Calculated properties

Q: What does r2SCAN-D4//ωB97X-D3(BJ) give for the gas-phase dissociative electron attachment e⁻ + HMe-amd → CH3NCCH3⁻ + NHMe (parent molecule: N,N'-dimethylacetamidine) (remark: not checked against measurements)?
A: The reaction threshold energy from thermochemistry at 0 K is 3.21 eV.

Task: estimate the PBE0-D3(BJ)//ωB97X-D3(BJ) result for the ionizing electron–InCl2(OH) collision in the gas phase that yields the InCl2 cation, a neutral OH fragment and 2 free electrons (remark: not checked against measurements).
Answer: reaction threshold energy from thermochemistry at 0 K 11.45 eV